Simulation summary

hydroxylated (-111) face of monoclinic-phase HfO2 bearing 2.3 terminal and 2.3 bridging OH groups per square nanometer, Ru atom (in C7H9Ru; bonded to 5 C, and to 3 O and Hf of the surface) of the adsorbed product of the step O-H* + Ru(EtCp)2 → O-Ru(EtCp)* + EtCpH, coverage 0.76 × 10¹⁴ cm⁻² / PBEsol ΔSCF on r2SCAN+rVV10 geometries (remark: not checked against measurements; the product may have lower forms; less sure for a transition metal in a compound) / core-level Ru 3d5/2 binding-energy shift (relative to Ru bonded to 10 C in gaseous Ru(EtCp)2) 0.19 eV
clean tungsten (110) surface, reaction HfCpCl3 → C5H4Cl3Hf* + H* (by C-H scission; HfCpCl3 = trichloro(cyclopentadienyl)hafnium) at a full inhibitor layer of acetic acid (bound by AcOH → C2H3O2* + ½ H2; 7.4 per nm²), less one molecule per cell,, surface cell area 1.48 nm² / r2SCAN+rVV10 (remark: not checked against measurements; from a constrained structure, not a true saddle) / transition-state level, with the zero of energy at the separated reactants 3.31 eV / ΔE‡ (from the adsorbed state) 3.73 eV / shift of the transition-state energy by the inhibitor, inhibited less uninhibited surface, each at its best site 6.21 eV
fcc Rh(111)/B/fcc Rh(111) junction with 7.1 B atoms per nm², layers listed bottom-up, with close-packed rows aligned and the two leads in twin orientation / DFT-r2SCAN (remark: this method missed its lab check; an idealized interface; it has moments that may be an artifact) / W_sep,min 4.05 J/m^2
cubic B1 N1 (#216), oxygen substituting for nitrogen, charge 0, spin 1/2, about Td symmetry, nucleus: B with 3 N at 1.53 Å and 1 O at 1.65 Å, with the most spin, mean of 4 alike / DFT-HSE06 (remark: this charge is never the stable one; may not be the lowest state of this charge; not fully relaxed; the cell is far too small for this state) / ¹¹B quadrupolar coupling constant C_Q 2.15 MHz / EFG asymmetry parameter η 0.00 / N↑ − N↓ in the atom's Voronoi cell 0.036 electrons / s-projected spin magnetization within the atom's PAW sphere 0.002 electrons / p-orbital spin population in the atom's PAW sphere 0.020 electrons
cubic Al1 Ni1 (#221) / DFT-r2SCAN / formation energy per atom -0.69 eV/atom; vs expt.: formation enthalpy -117.6 kJ/mol (298 K, solid alloy from solid Ni and Al)
Σ43 (335)[1-10] symmetric tilt grain boundary in fcc Ag / DFT-PBEsol (remark: not checked against measurements; a lower structure may exist; may depend on the cell's size) / W_sep (work of separation) 1.80 J/m^2
polar orthorhombic (Pca21) Hf0.5Zr0.5O2 with Si on 3.12% of the cation sites, stress-free, one quasi-random Zr16Hf15SiO64 cell, single domain, axis 1 the long one and 3 along the polarization as counted from fluorite / r2SCAN+rVV10 (remark: not checked against measurements) / piezoelectric charge coefficient (d33) -1.8 pm/V / piezoelectric charge coefficient (d31) -2.4 pm/V / piezoelectric charge coefficient (d32) -2.5 pm/V / piezoelectric charge coefficient (d15) -1.9 pm/V / piezoelectric charge coefficient (d24) 8.1 pm/V / effective piezoelectric coefficient d33,f of a clamped film along c -3.48 pm/V
Si(100)(2×1)-H (one H atop each dimer atom) with 3.4 Br per nm² substituted for H, reaction H(surface) + HBr(g) → Br(surface) + H2(g), 1.18 nm² supercell / rev-vdW-DF2//r2SCAN+rVV10 (remark: r2SCAN+rVV10 missed its lab check on metals) / mean reaction energy between zero coverage and this coverage -0.91 eV / mean ΔE_rxn from 1.7 nm⁻² up to this coverage -0.91 eV
amorphous SiO2 of low density, reaction Si-O + H2O → Si-OH + H-O of one molecule with one Si-O bond, at one 1.63 Å bond picked as typical, with the attacked Si bonded to 4 O, and the leaving O to 2 Si at an angle of 136° to the bond / transition-state theory on r2SCAN+rVV10 (remark: not checked against measurements; the glass is a bond-switching model; no tunnelling or back reaction) / log₁₀(k_0/s⁻¹) at 900 °C, with the zero-point term absorbed into the prefactor k_0 13.0
Sc- and Ta-codoped o-HfO2 (Pca2₁), Sc at 6.25% and Ta at 6.25% of the cation sublattice, all stresses relaxed to zero, one SQS model Hf28Sc2Ta2O64, homogeneous (not domain-wall) switching with polar and spacer layers swapped / DFT-PBEsol (remark: not checked against measurements) / switching barrier E_b 81.3 meV per formula unit / total energy change on polarization reversal with the dopant configuration frozen 1.0 meV per formula unit / half of the polarisation reversal 2P_s along the c-axis 54.7 μC cm⁻²
the reaction Pt(CH3)2(CO)2* → Pt(CH3)(CO)2* + CH3* on Si-terminated PtSi(011) (axes b < a < c) / RPBE//rev-vdW-DF2 (remark: it probably has a faster way to split) / barrier height from the adsorbed reactant to the transition state 0.44 eV / transition-state energy referenced to the vapor-phase reactant 0.24 eV
O vacancy with 2 added H atoms near the amorphous HfO2/amorphous In3GaZn2O8 interface, a-In3GaZn2O8 side of interface 1, d = 0.5 Å / DFT-HSE06 (remark: one site in one model; not checked against measurements) / binding energy of 2 H relative to free atoms (positive = bound), with the Fermi level at the conduction band minimum of amorphous In3GaZn2O8 4.71 eV
amorphous indium gallium zinc oxide with an atomic ratio of In:Ga:Zn = 1:3:6, O atom (bonded to 1 In, 2 Ga and 1 Zn at 1.84 to 2.11 Å), pristine structure from quench run 3 / DFT-r2SCAN (remark: such values missed their lab check; a learned potential made the glass) / ¹⁷O quadrupole coupling C_Q (eQV_zz/h) 3.13 MHz / EFG asymmetry parameter η 0.49
CH3NH2(ads) on IrAl(110) with Al/Ir termination / r2SCAN+rVV10//rev-vdW-DF2 (remark: the same calculation in rev-vdW-DF2 missed its lab check) / E_ads (negative if bound) -1.32 eV / formation energy (gas-phase references: CH4, NH3, H2) -0.17 eV
zinc-blende SiC, boron–boron defect pair (B_Si–B_Si), charge-state-specific ground-state geometry / DFT-r2SCAN (remark: the pair may not be bound; not checked against measurements) / relaxation volume at charge -2, Fermi level at the top of the valence band -11.9 Å³ / Ω_rel for q = -2 with E_F at the conduction-band minimum -11.0 Å³ / (dE_f/dε_∥)_min over orientations, (001) biaxial strain, tension positive, q = -2, E_F = E_VBM 225 meV/% / maximum dE_f/dε over defect orientations for biaxial tensile strain in the (001) plane, q = -2, E_F at the VBM 228 meV/% / lowest slope of formation energy vs. tensile strain among defect orientations, uniaxial stress along [110], charge -2, Fermi level at the valence band maximum 118 meV/% / max ∂E_form/∂ε for [110] uniaxial stress, tension positive, maximum taken over orientations, charge state q = -2, ε_F = VBM 121 meV/%
scission of surface-bound CH3C(C)C(C)CH into surface-bound CH3CC and CHCC on Ru(10-11) / RPBE//rev-vdW-DF2 / barrier height from the adsorbed reactant to the transition state 0.81 eV
clean molybdenum (110) surface, reaction pyrrole → NC4H4* + H* (by N-H scission), 1.12 nm² periodic slab, gas held at 10 Pa / transition-state theory on r2SCAN+rVV10 (remark: this method missed its lab check on sticking probabilities; with estimated vibrations) / lg(A/s⁻¹) for the forward reaction of the adsorbed reactant, T = 250 °C 13.6 / decadic logarithm of the rate coefficient in s⁻¹ for reaction out of the adsorbed state at 250 °C 6.4
MoO2 adsorbed on Mo/N-terminated β-Mo2N(001) / RPBE//rev-vdW-DF2 (remark: the same calculation in rev-vdW-DF2 missed its lab check on binding energies) / G_ads (harmonic), 10 Pa, 200 °C -3.48 eV / G_ads (harmonic), 10 Pa, 300 °C -3.19 eV / G_ads (harmonic), 10 Pa, 400 °C -2.90 eV
a-InGaZnO4, O atom (bonded to 1 In and 3 Zn; to 2 In, 1 Ga and 1 Zn without the defect; 1.82 Å from the defect) at interstitial H (charge -1; as a hydroxyl; nearest metals Zn at 2.2 Å, Zn at 2.3 Å, Ga at 2.4 Å, In at 2.7 Å and In at 3.0 Å) / LAK on r2SCAN geometries (remark: such values missed their lab check; a learned potential made the glass; it may ionize in a larger cell; metals trap two of the electrons, and in HSE06 such forms are almost never as stable as charge +1; includes a lasting rearrangement of the glass) / ¹⁷O quadrupole coupling C_Q (eQV_zz/h) 1.56 MHz
hexagonal Si3 Ti5 (#193), oxygen trapped by the titanium vacancy, lowest in energy of the symmetry-distinct Ti sites, O–Ti coordination number 5 / DFT-r2SCAN / minimum O-Ti distance 2.06 Å / O distance to the closest unrelaxed Ti site (occupied sites only) 2.07 Å / distance from O to the nearest Ti vacancy 2.5 Å
wet-etch step in which HF in water breaks the Ge-S bond of the GeS2 cluster model GeH2(OH)-SGeH3, 3 additional explicit waters, etchant concentration 1 mol/L, associative mechanism, alternative to the lowest-energy path located / ωB97M-V/SMD//B3LYP-D4 (remark: this method missed its lab check) / activation free energy at 25 °C (largest rise from the reactants or any earlier minimum) 74.3 kJ/mol
amorphous Si3N4, surface groups: 4.3 NH2/nm² + 4.3 NH/nm², bis(ethylcyclopentadienyl)ruthenium adsorbed on a full inhibitor layer of pivalic acid (bound by tBuCOOH + NH2* → C5H9O2* + NH3; 3.4 per nm²), less one molecule per cell,, 1.16 nm² periodic slab, gas held at 10 Pa / transition-state theory on optB88-vdW//r2SCAN+rVV10 (remark: not checked against measurements; one patch of a glass that a learned potential made; the slab has a lower form; with estimated vibrations) / log₁₀ of the equilibrium fractional surface coverage of the undissociated molecule at 250 °C, reactions excluded -4.5
amorphous gallium zinc oxide with an atomic Ga:Zn ratio of 2:1, nearest metal to an H on metal at interstitial H (charge -1) / DFT-r2SCAN (remark: such values missed their lab check; a learned potential made the glass; most sites include a lasting rearrangement of the glass; most sites probably have a lower form) / arithmetic mean of the unsigned ⁷¹Ga quadrupole couplings C_Q (eQV_zz/h) at 4 such gallium sites 15.6 MHz / lowest gallium-71 quadrupolar coupling magnitude C_Q across 4 sites where the atom is gallium 9.8 MHz / maximum magnitude of C_Q(⁷¹Ga) over 4 such Ga sites 26.9 MHz / site-to-site variation (1σ) in the magnitude of the ⁷¹Ga nuclear quadrupole coupling constant C_Q among 4 gallium sites 7.8 MHz
gas-phase reaction CoCl2(OMe2) → CoCl2 + Me2O / r2SCAN-D4//PBE0-D3(BJ) (remark: this method missed its lab check) / BDE_298 73.9 kJ/mol